Calculated properties

Compound  Symmetry  System  Theory  Result
ordered Ge0.5Si0.5O2  Pmn21  applied [001]–[100] shear of +3%  rigid-ion Morse (force field)  E_strained − E_unstrained 3.410 meV per atom; shear stress component 4.124 GPa
Hg2SSe  P3m1  +1% uniaxial strain along [0001]  vdW-DF  E_strained − E_unstrained 0.463 meV per atom; stress along the uniaxial loading direction (positive for tension) 0.476 GPa
beta-GaAlO3  C2/m  +3.6% biaxial strain in the (010) plane  r2SCAN+D3(BJ)-ATM  E_strained − E_unstrained 31.44 meV per atom; mean in-plane stress σ∥ (positive = tensile) 13.39 GPa
wurtzite InN  -  +1.6% axial strain in the [0001] direction  GFN1-xTB (tight binding)  E_strained − E_unstrained 1.367 meV per atom; stress along the uniaxial loading direction (positive for tension) 1.570 GPa